| compound | symmetry | case | functional | remark | result |
|---|---|---|---|---|---|
| BIn$_{2}$NZr$_{4}$ | No. 164 | - | DFT-LDA | doubtful: it includes the strain energy of another functional's geometry | formation energy -0.89 eV/atom |
| Al2TeSe4 | I4/m | -1% uniaxial strain along [110] | SOGGA | - | energy relative to the unstrained cell 0.390 meV/atom; uniaxial stress, positive in tension -0.465 GPa |
| AsGe$_{2}$Mg$_{2}$P$_{3}$ | No. 5 | - | r2SCAN meta-GGA | - | density 3.320 g/cm³; mean distance to the nearest neighbour 2.394 Å; lattice constant a 12.17 Å; lattice constant b 5.786 Å; lattice constant c 5.826 Å; β of the conventional cell 118.1 ° |
| BaSrTe2O6 | R-3 | - | GGA-PBEsol | - | hole mass (harmonic mean over directions) 2.313 m_e; shear modulus (Hill average) 22.69 GPa; Young's modulus (Hill average) 59.14 GPa; elastic constant C11 105.2 GPa; elastic constant C12 45.34 GPa |